Computed values

[transition-state theory on ωB97M-V//PBE0-D3(BJ)] gas-phase reaction Rh(iPr-amd)(CO)2 + NH3 → Rh(NH2)(CO)2 + HiPr-amd, iPr-amd: N,N'-diisopropylacetamidinato (remark: not checked against measurements; the saddle lies below the separated products; the barrier from the reactants' complex may be much higher): log10 of the rate per molecule in s⁻¹ under 100 Pa of the co-reactant (200 °C) = -6.4, log10 of the rate per molecule in s⁻¹ under 100 Pa of the co-reactant (300 °C) = -3.6, log10 of the rate per molecule in s⁻¹ under 100 Pa of the co-reactant (400 °C) = -1.6
[transition-state theory on ωB97M-V//PBE0-D3(BJ)] gas-phase reaction AlMe2(OiPr) + H2O → AlMe(OH)(OiPr) + CH4 (remark: not checked against measurements; the reactants first form a complex; the barrier from the reactants' complex may be much higher): log10 of the rate per molecule in s⁻¹ under 100 Pa of the co-reactant (200 °C) = 2.6, log10 of the rate per molecule in s⁻¹ under 100 Pa of the co-reactant (300 °C) = 2.5, log10 of the rate per molecule in s⁻¹ under 100 Pa of the co-reactant (400 °C) = 2.5